Computed values

{Tb7Lu5}[Sc6Mg2](Al10Si2)O48:Ce; VASP (LDA); cell constant of the host material (a) 12.089 angstrom; hν_em 2.483 eV; phonon broadening at 300 K 233 meV
Ce-doped {Ca₁₀Lu₁Y₁}[Al₃Sc₃Mg₂](Si₁₂)O₄₈; VASP (PBE); cell constant of the host material (a) 12.152 angstrom; hν_em 2.416 eV; phonon broadening at 300 K 218 meV
Ce-doped {Lu₁₂}[Al₈](Al₁₂)O₄₈; VASP (LDA); cell constant of the host material (a) 11.737 angstrom; hν_em 2.534 eV
{Y9Lu3}[Ga8](Al12)O48:Ce; GGA-PBEsol; cell constant of the host material (a) 12.079 angstrom